Computed values

Calculations on As substituting for Ge in Hf3Ge2 [P4/mbm] (1 in 12) with GGA-PBEsol yield a unit-cell edge length a of 7.098 Å, a c-axis lattice parameter of 3.652 Å, a ⟨d⟩ from the doped site to its 9 NNs of 2.767 Å and a per-atom volume change ΔV/V_0 of -0.075 %. With GGA-PBE, we obtain for the (112̄0) face of trigonal ordered Si₀.₅Ge₀.₂₅Sn₀.₂₅ [P3m1] (6.1 Å film with H-terminated surfaces) an E_vac − E_CBM of 3.18 eV. With GGA-PBEsol, we obtain for C substituting for N (site 2 of 8) in GaAl7N8 [Pm] (6.25% C) (remark: doubtful) a net spin magnetisation per cell of 0.999 μ_B. Calculations on neutral hydrogen in an interstitial position in hexagonal SnCu₃ [P6₃/mmc] (supercell size: 24 atoms, chemical potential limit: Cu-rich) with PET-MAD-S 1.6 (machine-learned potential) yield a defect formation enthalpy ΔH_f of 0.88 eV.